hexagonal TaW3N6 (tantalum tungsten nitride) [P63/mcm, No. 193], (11-22) surface by r²SCAN => work function Φ 4.91 eV
orthorhombic CaY3MgInSe8 [Pmn21, No. 31] by HSE => calculated minimum vertical gap between the valence and conduction bands 2.83 eV, calculated Eg^SOC 2.70 eV